DFT results

Sr3Ca2O5 (space group P21/m) by DFT (r2SCAN) → calculated minimum direct band gap 3.88 eV
ScZn₂Ga (space group P3), no spin by DFT (r2SCAN) → volume 16.9 A^3/atom
AgTaS3 (space group P31) by G₀W₀@r²SCAN (with r²SCAN's spin-orbit coupling added) → calculated lowest direct G₀W₀ quasiparticle gap including SOC 1.78 eV, smallest vertical gap minus band gap by single-shot GW including spin-orbit effects 0.20 eV
AgCuFeCrO4 (space group Pmm2) by r²SCAN+U → calculated Eg 1.07 eV